Calculated properties

the product complex of the gas-phase ligand exchange TiBr4 + AlH(CH3)2 → TiHBr3 + Al(CH3)2Br, singlet; ωB97X-D3(BJ); scissile Ti–Br bond distance: 2.54 Å; Mayer bond index of the Ti-Br bond that the reaction cleaves: 0.70; scissile Al–H bond distance: 4.46 Å; Mayer bond index of the Al-H bond that the reaction cleaves: 0.00; Ti–H distance (bond formed in the reaction): 1.63 Å; Mayer bond order for the titanium–hydrogen bond established in the course of the reaction: 0.95